Q: What does r²SCAN give for Ca3 La2 O12 Sb2 Sr1 (-112) (#1)?
A: The surface energy γ is 1.22 J m-2.

Task: estimate the r²SCAN result for the (213) surface of WCr2 (I4/mmm) (no spin).
Answer: surface energy γ 3.66 J m-2

Q: What does r2SCAN+rVV10 give for La2 Te1 (112) (#139)?
A: The surface energy γ is 0.88 J m-2.

Task: estimate the r²SCAN result for Cu1 Ge2 Sb3 (11-1) (#9).
Answer: surface energy γ 0.58 J m-2

Task: estimate the r²SCAN result for Cd1 Cu2 Se1 Sn1 Te3 (100) (#8) (remark: may be polar).
Answer: surface energy γ 0.37 J m-2

Task: estimate the r2SCAN+D4 result for the (001) surface of Hf4Bi3Te (Pmmn).
Answer: surface energy γ 0.19 J m-2

Q: What does r²SCAN give for the (21-30) surface of Mn2Si (P63/mmc) (remark: perhaps lowered by a distortion)?
A: The surface energy γ is 1.74 J m-2.

Task: estimate the r²SCAN result for B2 LiPd (110).
Answer: surface energy γ 1.10 J m-2

Q: What does r2SCAN+rVV10 give for Ga2 O1 Y4 (001) (#139)?
A: The surface energy γ is 1.05 J m-2.

Task: estimate the r²SCAN result for O12 Pb4 Ti3 Zr1 (110) (#107).
Answer: surface energy γ 1.09 J m-2

Task: estimate the r²SCAN result for the (100) surface of LaRh5Si2 (Immm).
Answer: surface energy γ 1.87 J m-2

Task: estimate the r2SCAN+rVV10 result for the (11-21) surface of Sc6ReSb2 (P-62m).
Answer: surface energy γ 1.52 J m-2